DFT results

Calculations on the neutral Ge_{i} defect in LaYRh2Ge4 (space group No. 12) (calculated in a cell of 32 atoms) with HSE yield a density of states within about 0.4 eV of the Fermi level of 0.255 states/eV per atom.